First-principles data

When Cr1 Mo1 N2 (space group Cc) is calculated with SevenNet-l3i5 (machine-learned potential), the formation energy is -0.5 eV/atom.
We ran r²SCAN on Zn5S2Se2Te (space group I-4m2) (remark: doubtful: it includes the strain energy of another functional's geometry) and found that its formation energy is -0.8 eV/atom.
When Ga1 In5 Sb6 (space group C2/m) (under 1 GPa pressure) is calculated with r²SCAN, the longest distance from Sb to its first shell of neighbours is 3.078 Å and the change in volume is -1.704 %.
When Ag2HgBi (space group F-43m) is calculated with GGA-PBEsol, the calculated band gap is 0.0 eV.
We ran GGA-PBEsol on B2 Co1 Fe3 (space group Fmm2) and found that its net magnetic moment is 0.9 μB/atom.
When Ag2 Au1 In1 (space group P3m1) is calculated with PET-OMat-S (machine-learned potential), the lowest optical phonon at the zone centre (negative if imaginary) is 47.65 cm⁻¹.
When Cd1 Mg3 O6 Zn2 (space group Pm) is calculated with r²SCAN, the lattice constant a is 5.674 Å, the lattice constant b is 3.275 Å, the lattice constant c is 8.089 Å, the density is 4.552 g/cm³, the mean distance to the nearest neighbour is 1.984 Å and the β of the conventional cell is 90.16 °.
We ran rVV10 on α-beryllium chloride (space group Ibam) (biaxially strained by +1% in the (100) plane) (remark: without LO-TO splitting) and found that its highest zone-center phonon frequency is 658 cm-1.
When an isolated sheet of ordered Zr$_{0.5}$Ti$_{0.5}$Te$_{2}$ (ε$_{biax}$ = +1.2% in plane) is calculated with r²SCAN+D3(BJ)-ATM (remark: without LO-TO splitting), the highest zone-center phonon frequency is 246 cm-1.
We ran MACE-MPA-0 (machine-learned potential) on KRu2S6 (space group Fd-3m) and found that its lowest optical phonon at the zone centre (negative if imaginary) is -92.67 cm⁻¹.
We ran TPSS on Hf1 N2 V1 (space group R$\bar{3}$m) (remark: doubtful: it includes the strain energy of another functional's geometry) and found that its formation energy is -1.4 eV/atom.
We ran GGA-PBE on HfW3Mo2N6 (space group C2/m) (at 4 GPa) and found that its density of states within about 0.4 eV of the Fermi level is 0.372 states/eV per atom.